First-principles data

Formula; Symmetry; Case; lab value; Theory; E_vac − EF [eV]
monoclinic Nb2Ni7; C2/m; (13-1) surface, without spin polarization; -; r2SCAN; 4.41
orthorhombic LaNi2Si; Cmcm; (061) surface, without spin polarization; -; r2SCAN; 3.48
Ti3InO; Pm-3m; (221) surface; -; r2SCAN; 3.91
Gd3Zn11; Immm; (011) surface; -; r2SCAN; 3.96
monoclinic ordered Sc2Te2.5Se0.5; C2/m; (001) surface; -; r2SCAN+rVV10; 5.44
orthorhombic ThFe2SiC; Cmcm; (131) surface, without spin polarization; -; PBEsol; 3.78
tetragonal Hf2Ge; I4/mcm; (211) surface; -; r2SCAN+rVV10; 4.27
orthorhombic ScIn2; Cmmm; (010) surface; -; r2SCAN+rVV10; 3.93
tetragonal Cr2Rh3; I4/mmm; (001) surface; -; r2SCAN+rVV10; 4.65
triclinic Fe3Al3Ge2; P-1; (010) surface; -; r2SCAN; 4.42
monoclinic NaHf3Te6; C2/m; (001) surface; -; r2SCAN+rVV10; 2.94
tetragonal Ta4MoAs4; I4/m; (110) surface; -; r2SCAN; 3.81
orthorhombic Ba3Pt4Sb4; Immm; (121) surface; -; r2SCAN+rVV10; 3.42
Cu11Sb3; Amm2; (010) surface; -; r2SCAN; 4.64
corundum-type Tl2O3; -; (0001) surface; -; r2SCAN; 6.37
ThFe2Co3; Cmmm; (201) surface; -; r2SCAN; 3.75
monoclinic Eu2Zn2As3; C2/m; (100) surface; -; r2SCAN+rVV10; 4.20
Ho4Tl5; P63/mcm; (30-34) surface; -; r2SCAN; 3.59
orthorhombic Zr3CdO; Cmcm; (130) surface; -; r2SCAN; 3.70
monoclinic Sc6SiS5; C2/m; (131) surface; -; r2SCAN; 2.98
tetragonal Y2MgGe2; P4/mbm; (110) surface; -; r2SCAN; 3.38
tetragonal ScFeGa5; P4/mmm; (113) surface; -; r2SCAN; 4.21
tetragonal ThRu2Si2; I4/mmm; (001) surface, different surface termination; -; r2SCAN; 2.36
C49 TiSi2; Cmcm; (111) surface; TiSi2 (Fddd): work function = 3.95 eV; r2SCAN; 4.32